Calculated properties

With r²SCAN, we obtain for the (100) surface of tetragonal ScPtIn₂ intermetallic (space group I4/mmm) (thickness t = 4.5 Å) a work function φ of 4.04 eV.
With r²SCAN, we obtain for the (100) surface of monoclinic gallium aluminum arsenide Ga₂AlAs₃ (space group C2) (thickness t = 12.0 Å) a surface formation energy of 0.81 J/m².
Calculations on a Mg dopant on an Ir site in A15 IrTi₃ (space group Pm-3n) (dopant: Mg, 25%) with r²SCAN yield a unit-cell edge length a of 5.057 Å, a ⟨d⟩ from the doped site to its 12 NNs of 2.921 Å and a lattice volume change on a per-atom basis of 3.767 %.
Calculations on a neutral Mo monovacancy in orthorhombic MoSi₃C₄ (space group Pmm2) (32 atoms per supercell) with GFN1-xTB (tight binding) yield a N(E) within ~0.4 eV of EF of 0.367 states/eV per atom.
Calculations on tetragonal BaTiPt intermetallic (space group P4/nmm) with r²SCAN yield a unit-cell edge length a of 4.555 Å and a unit-cell parameter c of 7.658 Å.
Calculations on orthorhombic Pt₂TeSe₃ (space group Pmc2₁) with GGA-PBEsol yield an average distance between Se and its 3 nearest neighbours of 2.536 Å.
With r²SCAN+rVV10, we obtain for monoclinic titanium nickel arsenide Ti₂NiAs (space group P2₁/m) a formation energy per atom of -0.78 eV per atom.
With SCAN+rVV10, we obtain for tetragonal SrPtAl₆ intermetallic (space group P4/mmm) a N(E) within ~0.4 eV of EF of 0.282 states/eV per atom.